Computed values

According to PET-OMAD-S (machine-learned potential), Cs₂CdPbBr₆ (space group P4/mmm) ((2,2) superlattice) has a formation energy from the elements of -1.37 eV/atom.
According to DFT (PBEsol), Cu₂ScGaO₄ (space group P6̄m2) ((2,2) superlattice) has a formation energy from the elements of -1.90 eV/atom.
At the SevenNet-l3i5 (machine-learned potential) level, PdTeSe (space group P3m1) shows a formation energy from the elements of -0.31 eV/atom.
According to SCAN, TiClF (space group P6₃/mmc) (remark: doubtful: it includes the strain energy of another functional's geometry) has a formation energy from the elements of -2.13 eV/atom.
According to PET-OMat-S (machine-learned potential), W₂VCrN₄ (space group P2/m) ((1,1) superlattice) has a formation energy from the elements of -0.54 eV/atom.
According to DFT (PBE), ordered SnPbSeTe₀.₅S₀.₅ (space group P4/mmm) ((1,1) superlattice) has a formation energy from the elements of -0.42 eV/atom.
According to DFT (PBE), Mn₂FeCoPt₂Ni₂ (space group P4mm) ((1,1) superlattice) (remark: doubtful: it includes the strain energy of another functional's geometry) has a formation energy from the elements of -0.06 eV/atom.
According to SCAN, Ba₂Sb (space group I4/mmm) (remark: doubtful: it includes the strain energy of another functional's geometry) has a formation energy from the elements of -0.98 eV/atom.
According to BLYP, ordered K₀.₅Na₀.₅Ta₀.₅Nb₀.₅O₃ (space group R3) ((2,2) superlattice) (remark: doubtful) has a formation energy from the elements of -2.80 eV/atom.
At the PET-MAD-S 1.6 (machine-learned potential) level, Mg₃In₃SiGe (space group Pm) ((1,1) superlattice) shows a formation energy from the elements of 0.04 eV/atom.
According to PET-OMat-S+D3(BJ) (machine-learned potential), an isolated sheet of bismuth triselenide has a formation energy from the elements of -0.33 eV/atom.
At the r2SCAN meta-GGA level, Ba₂AsPBr₂ (space group P1) ((1,1) superlattice) (remark: doubtful: it includes the strain energy of another functional's geometry) shows a formation energy from the elements of -1.14 eV/atom.
According to DFT (PBEsol), ordered HfGe₀.₅Si₀.₅O₄ (space group I4̄) has a formation energy from the elements of -3.00 eV/atom.
According to SevenNet-0 (machine-learned potential), ZnFeCo₂ (space group P4/mmm) has a formation energy from the elements of -0.04 eV/atom.
At the DFT (PBE) level, Y₂TlInO₂Se₂ (space group Pmm2) ((1,1) superlattice) shows a formation energy from the elements of -1.64 eV/atom.
At the MS2 level, ordered W₀.₅Mo₀.₅S₂ (space group P6̄m2) (remark: doubtful: it includes the strain energy of another functional's geometry) shows a formation energy from the elements of -0.88 eV/atom.
According to DFT (PBEsol), FeCoB2 (space group Pmn21) (remark: doubtful: it includes the strain energy of another functional's geometry) has a formation energy from the elements of -0.43 eV/atom.
At the r2SCAN meta-GGA level, MgLaScO4 (space group I4mm) (1 + 1 superlattice) shows a formation energy from the elements of -3.30 eV/atom.
According to PET-OMat-S (machine-learned potential), Hf₂AlAsTe₂ (space group P4̄m2) has a formation energy from the elements of -0.69 eV/atom.
According to DFT-LDA, ordered Ta₀.₅Nb₀.₅WGeSi₃ (space group Pm) ((1,1) superlattice) (remark: doubtful: it includes the strain energy of another functional's geometry) has a formation energy from the elements of -0.39 eV/atom.
According to DFT (PBE), Al₂B₂N₂AsP (space group P3m1) ((1,1) superlattice) has a formation energy from the elements of -0.63 eV/atom.
According to PET-OMat-S (machine-learned potential), PtAg2Au2 (space group P2/c) (2 + 2 superlattice) has a formation energy from the elements of -0.05 eV/atom.
According to DFT-LDA, hexagonal InGaO₃ has a formation energy from the elements of -2.10 eV/atom.
At the rSCAN level, B2TaNbO8 (space group I-4m2) (1 + 1 superlattice) (remark: doubtful: it includes the strain energy of another functional's geometry) shows a formation energy from the elements of -2.87 eV/atom.